First-principles data

Ga3SbSe3Te3 (No. 8) | DFT (PBEsol) | volume 28 Å³/atom
TaNbTe8 (P422) | DFT (PBE) | elastic constant C44 12.21 GPa
ordered Cd0.5Zn0.5O (No. 26), [001] axis strained uniaxially by +2% | DFT (PBE) (remark: doubtful: the gap is so narrow that the bands may be crossed or inverted) | calculated smallest direct gap 0.105 eV
ordered Sn0.75Ge0.25O2 (No. 12), [010] axis strained uniaxially by -2.4% | PBE0@PBE | calculated smallest direct gap 3.619 eV
GeHf2O6 (No. 21) | DFT (PBE) (remark: doubtful) | hole mass (harmonic mean over directions) 2.857 m_e
intermetallic W2Ni (No. 225) | DFT (PBE) | density of states within about 0.2 eV of the Fermi level 1.255 states/eV per atom | mean Fermi velocity 3.811 10⁵ m/s
indium aluminum antimonide (InAl2Sb3) (No. 156) | BLYP+D3 | volume 33 Å³/atom
magnesium copper arsenide (Mg3Cu3As4) (No. 215) | DFT-LDA | volume 19 Å³/atom
ordered Ga0.5Al0.5Sb (No. 160), [0001] axis strained uniaxially by -1.5% | DFT (PBEsol) | volume 29 Å³/atom
Ga2NP (No. 38) | r2SCAN+rVV10 | energy of formation 0.0 eV/atom
ordered Cd0.5Zn0.5Se (No. 115), +2% isotropic strain within the (001) plane | r2SCAN meta-GGA | volume 26 Å³/atom
ordered Mg0.2Cd0.8O (No. 8), [010] axis strained uniaxially by +1% | PET-OMAD-S+D3(BJ) (machine-learned potential) | volume 15 Å³/atom